Calculated properties

Q: What does r2SCAN give for an O atom (neighbours Ga at 1.83 Å (which has 5 O), Ga at 1.89 Å (4 O), Ga at 1.99 Å (6 O)) in a-In-Ga-O (cation ratio In:Ga = 1:5) (melt-quench model no. 2, without defects) (remark: not checked against measurements; a learned potential made the glass)?
A: The O 1s binding energy shift without final-state effects, relative to the O average in the defect-free film is -0.36 eV.

Task: estimate the LAK on r2SCAN geometries result for an O atom (bonded to 2 Ga and 1 Zn; 3.95 Å from the defect) at interstitial H (charge +1; as a hydroxyl; nearest metals Ga at 2.5 Å, Zn at 2.7 Å, In at 2.8 Å, Ga at 3.4 Å and Ga at 3.4 Å) in amorphous In-Ga-Zn oxide (In:Ga:Zn = 1:3:2) (remark: such values missed their lab check; a learned potential made the glass).
Answer: nuclear quadrupole coupling constant C_Q of ¹⁷O 4.29 MHz

Task: estimate the ωB97M-V//ωB97X-D3(BJ) result for the gas-phase dissociation GaCl(OMe)⁺ → Ga(OMe)⁺ + Cl (remark: not checked against measurements).
Answer: 0 K dissociation energy 3.21 eV

Task: estimate the r2SCAN with semicore states result for an In atom (bonded to 5 O at 2.05 to 2.64 Å) in low-density non-crystalline InGaZnO4 (mass density 5.24 g/cm³) (melt-quench model no. 4, without defects) (remark: such values missed their lab check, which had only other elements; a learned potential made the glass; the sign means little, as η is near 1).
Answer: nuclear quadrupole interaction constant C_Q(¹¹⁵In) -235 MHz

Task: estimate the RPBE ΔSCF on r2SCAN+rVV10 geometries result for a Si atom (bonded to 3 H and Si) of intact adsorbed Si2H6 on bare TiN(100) (coverage 0.86 per nm²) (remark: not checked against measurements).
Answer: chemical shift of the silicon 2p3/2 binding energy relative to Si with 3 H and one Si as neighbours in Si2H6 vapour after adding the work function of the surface without adsorbate -2.87 eV

Q: What does r2SCAN on r2SCAN+rVV10 geometries give for an N atom (bonded to 2 H and N) of intact adsorbed N2H4 on amorphous SiO2 after drying, with 1.4 free OH/nm² and exposed, strained Si centers (coverage 0.69 × 10¹⁴ cm⁻²) (remark: one small patch, and a learned potential made the glass; the surface is metastable, as it has a lower form)?
A: The ground-state QTAIM charge of N is -0.76 e, the Bader charge on N in the core-hole state, including the charge of the hole is -0.84 e and the Bader electrons gained by the adsorbate upon core-hole creation (overestimates the charge transfer) is 0.14.

Q: What does rev-vdW-DF2//r2SCAN+rVV10 give for the reaction HfCpCl3 → C5H4Cl3Hf* + H* (by C-H scission; HfCpCl3 = trichloro(cyclopentadienyl)hafnium) at a full inhibitor layer of butanethiol (bound by BuSH → C4H9S* + ½ H2; 5.7 per nm²), less one molecule per cell, on Ru(0001) (clean surface) (A = 1.57 nm² per cell) (remark: not checked against measurements)?
A: The E(adsorbed products) − E(separated reactants) is 0.62 eV.

Q: What does transition-state theory on r2SCAN+rVV10 give for the reaction N-H* + ZrCl4 → N-ZrCl3* + HCl (first ligand exchange) on Si(100)-(2×1), with one NH2 and one H on each dimer, and every NH2 on the same side of the row (1.18 nm² cell) (remark: this method missed its lab check on barriers; a higher saddle may lie on the way; the products lie above the transition state)?
A: The log10(k_f/s⁻¹) at 100 °C starting from the adsorbed pre-reaction complex is -2.6, the log10(k_f/s⁻¹) at 200 °C starting from the adsorbed pre-reaction complex is 0.5, the log10(k_f/s⁻¹) at 300 °C starting from the adsorbed pre-reaction complex is 2.5 and the log10(k_f/s⁻¹) at 400 °C starting from the adsorbed pre-reaction complex is 4.0.

Q: What does HSE06 give for F on O's site in amorphous In-Zn oxide (In:Zn = 2:1) (mean over sites, Fermi level at the conduction band minimum, against ½F2 and ½O2) (remark: a learned potential made the glass; not checked against measurements; only 8 of 16 sites gave a value; the sites that gave a value needn't be typical; some sites trap no further electrons; some of its traps are shallow in r2SCAN, and may ionise in a larger cell)?
A: The E^f (q = -1) is 0.67 eV.

Task: estimate the DD-PBE0 on r2SCAN+rVV10 geometries result for perovskite SrTiO3 with 3 Ca for Sr in 8 formula units (one quasi-random cell, stress-free, space group Pm) (remark: not checked against measurements).
Answer: calculated energy band gap 3.7 eV

Task: estimate the detailed balance with unit sticking on RPBE//rev-vdW-DF2 result for CH2CHNH2/NiSi(010) (Ni/Si-terminated, axis convention b < a < c) (remark: the same calculation in rev-vdW-DF2 missed its lab check on binding energies).
Answer: common logarithm of the desorption rate coefficient k_des in s⁻¹ at 200 °C 5.6, common logarithm of the desorption rate coefficient k_des in s⁻¹ at 300 °C 7.9 and common logarithm of the desorption rate coefficient k_des in s⁻¹ at 400 °C 9.6

Task: estimate the r2SCAN ΔSCF result for the point defect P_{i} in zinc-blende InP (F-43m) (charge +1, atom: P with 2 P at 2.22 Å and 1 In at 2.46 Å, part of the defect) (remark: such values missed their lab check, which had only other elements; one k-point can split like atoms by about 0.3 eV).
Answer: P 2p core-level shift (CLS) referenced to the ideal bulk crystal 0.91 eV, initial-state contribution to the P 2p core-level shift relative to the perfect crystal 0.72 eV and final-state relaxation contribution to the P 2p BE shift from the perfect-lattice value 0.19 eV

Q: What does rev-vdW-DF2 give for the reaction SiH3Cl* → SiH2Cl* + H* on Si-terminated tetragonal MoSi2(112) precovered with 14.5 F per nm² (1.24 nm² cell) (remark: the layer has a lower arrangement that the search missed; the surface itself rearranges; the layer rearranges into a higher form than its reference, and a lower one may exist; may include a further rebuilding of the surface)?
A: The d(Si–H) at the transition state for the bond being cleaved is 2.00 Å, the rigid-slab imaginary frequency at the first-order saddle point, given as a positive number is 824 cm^-1, the transition-state net Bader charge of the adsorbate is -0.16 e and the ZPVE correction to the forward barrier height is -0.05 eV.

Q: What does ωB97M-V/C-PCM//B3LYP-D4 give for Si-Si bond cleavage in SiH2(OH)-SiH3 (a cluster model of silicon) by OH⁻ in aqueous solution (3 additional explicit H₂O, etchant at 1 mol L⁻¹, associative reaction path) (remark: this method missed its lab check; the change with temperature is unreliable)?
A: The log10 k (Eyring, per bond, k in s⁻¹, 80 °C, 1 M etchant) is 5.6.

Task: estimate the B2GP-PLYP-D3(BJ)//ωB97X-D3(BJ) result for the gas-phase dissociation Zr(OMe)3(SMe) → Zr(OMe)2(SMe) + OCH3 (remark: not checked against measurements).
Answer: BDE(0 K) 5.01 eV

Q: What does ωB97X-D3(BJ) give for gaseous CH2FI⁺ (doublet, cation of: fluoroiodomethane)?
A: The r(C-H) (center to ligand) is 1.094 Å, the C–F distance is 1.320 Å, the C–I distance is 2.197 Å, the θ(F–C–H) is 113 deg, the θ(F–C–I) is 110 deg and the hydrogen–carbon–hydrogen angle is 114 deg.